First-principles data

Within r²SCAN, the (10-11) surface of Zr3Ni2CuSn3 (P3m1) (no spin) is found to have a surface energy of 1.74 J/m². Within r2SCAN+rVV10, a (01-12) slab of KNaSn₂Cl₆ (R3, No. 146) (alt. termination) is found to have a surface energy of 0.24 J/m². Within r2SCAN+rVV10, a (312) slab of La₂BiO₂ (Cmce, No. 64) is found to have a surface energy of 0.87 J/m². Within r²SCAN, a (001) slab of Ti₅SiSb₂ (I4/mcm, No. 140) is found to have a surface energy of 1.60 J/m².